USc2C3 (Immm) by r2SCAN meta-GGA -> current spin polarisation (positive for majority spin) 0.0 %
Zr5CuSb3 (P63/mcm) by r2SCAN meta-GGA -> current spin polarisation (positive for majority spin) 0.0 %, min. plasma freq. over all directions 2.12 eV, max. eigenvalue of the ω_p tensor 3.93 eV, ρ_0λ 24.1 10⁻¹⁶ Ω m², resistivity × electron MFP, best axis 13.0 10⁻¹⁶ Ω m², resistivity × electron MFP, worst axis 41.7 10⁻¹⁶ Ω m²
Ca3Hg4Po (R3m) by r2SCAN meta-GGA -> current spin polarisation (positive for majority spin) 0.0 %, min. plasma freq. over all directions 0.45 eV, max. eigenvalue of the ω_p tensor 3.77 eV, ρ_0λ 35.1 10⁻¹⁶ Ω m², resistivity × electron MFP, best axis 23.7 10⁻¹⁶ Ω m², resistivity × electron MFP, worst axis 961.0 10⁻¹⁶ Ω m²
Pa3Co4Ni2Ga5 (Immm) by r2SCAN meta-GGA -> current spin polarisation (positive for majority spin) 0.0 %, min. plasma freq. over all directions 1.71 eV, max. eigenvalue of the ω_p tensor 3.85 eV, ρ_0λ 17.2 10⁻¹⁶ Ω m², resistivity × electron MFP, best axis 9.2 10⁻¹⁶ Ω m², resistivity × electron MFP, worst axis 38.6 10⁻¹⁶ Ω m²
Sr7Tl6I2 (I4/mmm) by r²SCAN+rVV10 -> current spin polarisation (positive for majority spin) 0.0 %, root mean square Fermi velocity 7.25 10⁵ m/s, min. plasma freq. over all directions 0.68 eV, ρ_0λ 23.5 10⁻¹⁶ Ω m², resistivity × electron MFP, best axis 16.2 10⁻¹⁶ Ω m², resistivity × electron MFP, worst axis 249.6 10⁻¹⁶ Ω m²
LuScIr (Pnma) by r2SCAN meta-GGA -> current spin polarisation (positive for majority spin) 0.0 %, min. plasma freq. over all directions 2.07 eV, max. eigenvalue of the ω_p tensor 2.30 eV, ρ_0λ 23.2 10⁻¹⁶ Ω m², resistivity × electron MFP, best axis 21.5 10⁻¹⁶ Ω m², resistivity × electron MFP, worst axis 25.8 10⁻¹⁶ Ω m²
TlYO (P4/nmm) by r²SCAN+rVV10 -> current spin polarisation (positive for majority spin) 0.0 %, root mean square Fermi velocity 7.51 10⁵ m/s, min. plasma freq. over all directions 1.13 eV, ρ_0λ 17.1 10⁻¹⁶ Ω m², resistivity × electron MFP, best axis 11.8 10⁻¹⁶ Ω m², resistivity × electron MFP, worst axis 165.7 10⁻¹⁶ Ω m²
KAu4In6 (P-6m2) by r2SCAN meta-GGA -> current spin polarisation (positive for majority spin) 0.0 %, min. plasma freq. over all directions 4.52 eV, max. eigenvalue of the ω_p tensor 6.06 eV, ρ_0λ 18.0 10⁻¹⁶ Ω m², resistivity × electron MFP, best axis 13.2 10⁻¹⁶ Ω m², resistivity × electron MFP, worst axis 22.0 10⁻¹⁶ Ω m²
MgTi5N6 (C2/m) by r2SCAN meta-GGA -> current spin polarisation (positive for majority spin) 0.0 %
cubic antiperovskite La3AlN by r2SCAN meta-GGA -> current spin polarisation (positive for majority spin) 0.0 %, min. plasma freq. over all directions 3.29 eV, max. eigenvalue of the ω_p tensor 3.29 eV, ρ_0λ 22.4 10⁻¹⁶ Ω m², resistivity × electron MFP, best axis 22.4 10⁻¹⁶ Ω m², resistivity × electron MFP, worst axis 22.4 10⁻¹⁶ Ω m²
CsAuCl3 (P2/m) by r2SCAN meta-GGA -> current spin polarisation (positive for majority spin) 0.0 %, min. plasma freq. over all directions 0.07 eV, largest principal component of the r2SCAN plasma frequency tensor 5.10 eV, ρ_0λ 57.4 10⁻¹⁶ Ω m², resistivity × electron MFP, best axis 19.4 10⁻¹⁶ Ω m², root mean square Fermi velocity 10.28 10⁵ m/s
NaNi2As2 (R-3) by r²SCAN+rVV10 -> current spin polarisation (positive for majority spin) 0.0 %, root mean square Fermi velocity 3.79 10⁵ m/s, min. plasma freq. over all directions 0.83 eV, ρ_0λ 19.7 10⁻¹⁶ Ω m², resistivity × electron MFP, best axis 7.0 10⁻¹⁶ Ω m², resistivity × electron MFP, worst axis 231.1 10⁻¹⁶ Ω m²
Lu4TcTe2 (I4/mcm) by r²SCAN+rVV10 -> current spin polarisation (positive for majority spin) 0.0 %, root mean square Fermi velocity 3.43 10⁵ m/s, min. plasma freq. over all directions 0.91 eV, ρ_0λ 45.5 10⁻¹⁶ Ω m², resistivity × electron MFP, best axis 18.1 10⁻¹⁶ Ω m², resistivity × electron MFP, worst axis 186.7 10⁻¹⁶ Ω m²
Zr4AsSBr4 (P-3m1) by r2SCAN meta-GGA -> current spin polarisation (positive for majority spin) 0.0 %, min. plasma freq. over all directions 0.14 eV, max. eigenvalue of the ω_p tensor 4.89 eV, ρ_0λ 21.9 10⁻¹⁶ Ω m², resistivity × electron MFP, best axis 14.6 10⁻¹⁶ Ω m², root mean square Fermi velocity 6.82 10⁵ m/s
TaPd (P4/nmm) by r2SCAN meta-GGA -> current spin polarisation (positive for majority spin) 0.0 %, min. plasma freq. over all directions 3.73 eV, max. eigenvalue of the ω_p tensor 5.44 eV, ρ_0λ 12.1 10⁻¹⁶ Ω m², resistivity × electron MFP, best axis 10.0 10⁻¹⁶ Ω m², resistivity × electron MFP, worst axis 20.6 10⁻¹⁶ Ω m²
CsAu3Cd4 (P4/mmm) by r²SCAN+rVV10 -> current spin polarisation (positive for majority spin) 0.0 %, root mean square Fermi velocity 7.52 10⁵ m/s, min. plasma freq. over all directions 4.26 eV, ρ_0λ 18.8 10⁻¹⁶ Ω m², resistivity × electron MFP, best axis 17.1 10⁻¹⁶ Ω m², resistivity × electron MFP, worst axis 23.4 10⁻¹⁶ Ω m²